When the (101) surface of La3CuSi2 in Pnma is calculated with r2SCAN+rVV10, the surface energy is 0.93 J/m².
We ran r2SCAN on a monoclinic Zr₂Ni₆Cu(001) slab in C2/m, monoclinic (NSP calculation) and found that its surface energy is 2.22 J/m².